Calculated properties

1. BeZnS2 (space group Pna21, orthorhombic): r2SCAN mean Bader charge on zinc atoms 0.96 e, mean Bader charge on beryllium atoms 1.68 e, mean Bader charge on sulfur atoms -1.32 e
2. Rh4Ca3P4 (space group Immm, orthorhombic): r2SCAN theoretical bandgap energy 0.00 eV
3. CuPt6CaB2 (space group P6/mmm, hexagonal): r2SCAN small-sphere absorption in water over the 400–700 nm range 18 μm²/μm³, small-sphere absorption in water over the 700–1350 nm range 3.9 μm²/μm³
4. PtIrZr2 (space group Amm2, orthorhombic): r2SCAN mean Bader atomic volume of zirconium 13.2 Å³, mean Bader atomic volume of iridium 24.5 Å³, mean Bader atomic volume of platinum 24.1 Å³
5. tetragonal CsPb2Cl5 (space group I4/mcm): r2SCAN+rVV10 elastic modulus c11 45.5 GPa, elastic modulus c12 25.0 GPa, elastic modulus c13 11.5 GPa, elastic modulus c33 21.0 GPa, elastic modulus c44 11.9 GPa, elastic modulus c66 19.7 GPa
6. Fe4EuP12 (space group Im-3, cubic), Mössbauer signal from 151Eu nuclei: r2SCAN Eu Mössbauer shift δ (w.r.t. EuF3) -6.7 mm/s, Eu quadrupole coupling constant 0.00 mm/s
7. Y2MgVO6 (space group C2/m): HSE06 theoretical direct gap Eg^dir 3.03 eV
8. Sc4Pt3Zn (space group R-3m): r2SCAN density of states at the Fermi level with spin-orbit coupling 0.63 per eV per atom, E_coh with spin-orbit coupling 5.21 eV/atom
9. MnTlKF6 (space group P-31c, trigonal): r2SCAN+U atomic volume 17.6 Å^3/atom
10. SrAgIn6 (space group P4/mmm): r2SCAN ε2 at 0.5 eV excluding the intraband (Drude) term 83, ε2 at 0.75 eV excluding the intraband (Drude) term 43, ε2 at 1 eV excluding the intraband (Drude) term 40, ε2 at 1.25 eV excluding the intraband (Drude) term 31, ε2 at 1.5 eV excluding the intraband (Drude) term 31, ε2 at 2 eV excluding the intraband (Drude) term 23
11. Rb2UBr6 (space group P21/c): r2SCAN+U saturation magnetization 0.067 T
12. HfCoF6 (space group R-3m, rhombohedral): r2SCAN+U shifted to the HSE06 gap refractive index n (λ → ∞) 1.44, high-frequency relative permittivity 2.08, index of refraction at 589 nm 1.45, Δn (long-wavelength limit) 0.004, 589 nm birefringence 0.004, Abbe coefficient 73
13. LiBaLaTeO6 (space group F-43m): r2SCAN Li-site Vzz 0.00 ×10²¹ V/m², Ba-site Vzz 0.00 ×10²¹ V/m², La-site Vzz 0.00 ×10²¹ V/m², Te-site Vzz 0.00 ×10²¹ V/m², O-site Vzz 8.53 ×10²¹ V/m², O-site field-gradient asymmetry parameter 0.62
14. diindium sulfide (space group P31m, trigonal): r2SCAN+rVV10 electronic density of states at the Fermi level N(EF) 0.11 per eV per atom
15. HgBiYO4 (space group C2/m, monoclinic): HSE06 theoretical bandgap energy 3.07 eV
16. KRh2As2 (space group I4/mmm): r2SCAN ε2 at 3 eV excluding the intraband (Drude) term 9.8, ε2 at 5 eV excluding the intraband (Drude) term 4.9